Computed values

According to DFT (r2SCAN), BeMnS2 in I-42d (at p = 1.5 GPa) has a unit cell dimension a of 5.263 angstrom, a lattice parameter c of 9.956 angstrom, a density ρ of 3.084 g/cm3, an average nearest-neighbor distance of 2.179 angstrom, a minimum first-shell distance around S of 2.112 angstrom and a maximum distance from S to its first-shell neighbors of 2.381 angstrom.